| Formula | Symmetry | Case | Method | Remark | Result | lab value |
|---|---|---|---|---|---|---|
| HfZrB | P2/m, no. 10 | +1.6% biaxial (001) strain at constant perpendicular cell length | DFT-r2SCAN | - | DOS within ~0.4 eV of E_F 0.573 states/eV per atom; elastic strain energy 9.097 meV atom⁻¹; mean in-plane stress (negative in compression) 5.367 GPa | - |
| ScB₃N₄ | Amm2, no. 38 | - | DD-RSH-CAM | - | calculated direct band gap 4.230 eV | - |
| In2Al5As6Bi | R3m | - | MACE-MPA-0 (machine-learned potential) | - | bulk modulus K 62 GPa | - |
| Cu2CdSnSe3Te | Cm | - | DFT-HSE06 | - | calculated E_gap 0.61 eV | - |
| WC-type molybdenum monocarbide | - | - | DFT-r2SCAN | - | lattice parameter along the a axis 2.914 Å; cell parameter along the c axis 2.821 Å; crystal density 8.639 g cm⁻³; mean nearest-neighbor separation 2.196 Å; minimum distance from Mo to any other atom 2.196 Å | a = 2.91, c = 2.82 Å (γ, Bh), density = 8.774 g/cm³ (WC type, 298 K, theoretical, from lattice constants) |
| La3Zn2Sn2 | Immm | - | MS-PBEl | - | DOS within ~0.2 eV of E_F 0.789 states/eV per atom | - |
| Ta₁₀FeCo | I4/mmm, no. 139 | - | DFT-PBEsol | - | volume 16.3 Å³/atom | - |
| bismuth dioxide | C2/c, no. 15 | - | BEEF-vdW | - | Hill shear modulus 29.97 GPa; Hill Young's modulus E_H 74.81 GPa; Voigt-Reuss-Hill Poisson ratio ν_VRH 0.248; polycrystalline longitudinal sound velocity 3.190 km/s; transverse acoustic velocity v_T in polycrystalline form 1.847 km/s | - |
| NbCoNiAl | P-43m | - | DFT-PBEsol | doubtful | DOS within ~0.4 eV of E_F 0.776 states/eV per atom | - |
| Ag₇Zn₃ | C2/m, no. 12 | - | DFT-HSE06 | doubtful: it includes the strain energy of another functional's geometry | ΔH_f -0.02 eV per atom | - |
| Sn₄SSe₆Te | P3m1, no. 156 | uniaxial [112̄0] strain of +3% | rVV10 | - | DOS within ~0.4 eV of E_F 0.271 states/eV per atom; elastic strain energy 4.713 meV atom⁻¹; σ (uniaxial, tension positive) 1.722 GPa | - |
| barium hexafluoronickelate(IV) | R3̄m, no. 166 | +1.5% isotropic strain within the (0001) plane | SevenNet-l3i5 (machine-learned potential) | - | volume 14.4 Å³/atom | - |
| SnGeAs₄Te₈ | C2/m, no. 12 | - | SCAN | doubtful: it includes the strain energy of another functional's geometry | ΔH_f -0.02 eV per atom | - |
| ordered CaS₀.₈Se₀.₂ | C2/m, no. 12 | - | DFT-PBEsol | - | ΔH_f -2.17 eV per atom | - |
| CoPd₄In | Cmmm, no. 65 | constrained to the AuPd₄In lattice | PET-OMat-S (machine-learned potential) | - | bulk modulus K 99 GPa | - |
| Hg₃ZnS₂Se₂ | P3m1, no. 156 | - | Stillinger-Weber (force field) | - | volume 25.1 Å³/atom | - |
| Ta₂RuPt | Cmmm, no. 65 | uniaxial [001] strain of -1.6% | MACE-MPA-0 (machine-learned potential) | doubtful | elastic strain energy 1.800 meV atom⁻¹; σ (uniaxial, tension positive) -2.144 GPa | - |
| CrFeH | Pmma, no. 51 | - | SevenNet-l3i5 (machine-learned potential) | - | lowest zone-center optical phonon frequency (negative if imaginary) 122.5 1/cm | - |
| C₈H₁₀P₂ | P2₁/c, no. 14 | pressure: 4 GPa | r2SCAN+D3(BJ) | doubtful | hole effective mass (harmonic mean over directions) 2.237 m_e | - |
| GeSeTe | - | sheet | vdW-DF-cx | doubtful | electron work function 5.32 eV | - |
| BaSrTl₂I₆ | R3, no. 146 | - | PET-MAD-S 1.6+D3(BJ) (machine-learned potential) | - | bulk modulus K 15 GPa | - |
| ZrTiSnS₆ | R3, no. 146 | +2% isotropic strain within the (0001) plane | r2SCAN+D3(BJ) | - | calculated direct band gap 0.929 eV | - |
| Ca₄Hf₃RuO₁₂ | P4/mmm, no. 123 | - | DFT-HSE06 | - | calculated E_gap 0.00 eV | - |
| HfPtSe4 | P1 | Cm order with 33% unlike pairs | rev-vdW-DF2 | - | energy relative to the ordered C2/m structure 0.008 meV atom⁻¹ | - |